Computed values

Mg4Zn2Te3S3 in P1 by r²SCAN → mean atomic volume 26.3 A^3/atom
tetragonal Nb10MnRe in I4/mmm by r²SCAN → mean atomic volume 17.1 A^3/atom
tetragonal Y2AuZn in P4/mmm by optB86b-vdW → mean atomic volume 22.4 A^3/atom
CdHg4S2Se3 in R3m by GGA-PBEsol → mean atomic volume 27.3 A^3/atom